HSE06 gives Zn$_{2}$InSb$_{2}$ in P$\bar{3}$m1, no. 164 a formation energy of -0.06 eV/atom.